We ran harmonic transition-state theory on RPBE//rev-vdW-DF2 on the reaction HCOO* → HCO* + O* on Ir(211) and found that its log10 k_fwd (s⁻¹) at 200 °C is -3.8, its log10 k_fwd (s⁻¹) at 300 °C is -1.0, its log10 k_fwd (s⁻¹) at 400 °C is 0.9 and its log10(k_rev/s⁻¹) at 300 °C, per site at unit coverages is -0.9. We ran harmonic transition-state theory on optB88-vdW//rev-vdW-DF2 on CH2CH2OH* + O* → CHCH2OH* + OH* on Ru(0001) (remark: the same calculation in rev-vdW-DF2 missed its lab check on barriers) and found that its log10 of the forward rate constant in s⁻¹ at 200 °C, per site at unit coverages is -1.2, its log10 of the forward rate constant in s⁻¹ at 300 °C, per site at unit coverages is 1.4, its log10 of the forward rate constant in s⁻¹ at 400 °C, per site at unit coverages is 3.2 and its log10(k_rev/s⁻¹) at 300 °C, per site at unit coverages is 4.9. We ran harmonic transition-state theory on RPBE//rev-vdW-DF2 on the CHCCHCHC* fragmentation step giving CCHCHC* + CH* on an W(110) slab and found that its log10 k_fwd (s⁻¹) at 200 °C is 4.0, its log10 k_fwd (s⁻¹) at 300 °C is 5.7, its log10 k_fwd (s⁻¹) at 400 °C is 6.9 and its log10(k_rev/s⁻¹) at 300 °C, per site at unit coverages is 0.9. When BH3(ads) → BH2(ads) + H(ads) on Mo(110) at a (CH3)3CN precoverage of 2.9 nm⁻² (1.75 nm² cell) is calculated with harmonic transition-state theory on RPBE//rev-vdW-DF2 (remark: the barrier may be too high, as the path starts above the reactants' lowest state), the log10 k_fwd (s⁻¹) at 200 °C is 11.2, the log10 k_fwd (s⁻¹) at 300 °C is 11.6, the log10 k_fwd (s⁻¹) at 400 °C is 12.0 and the log10(k_rev/s⁻¹) at 300 °C, per site at unit coverages is 7.9.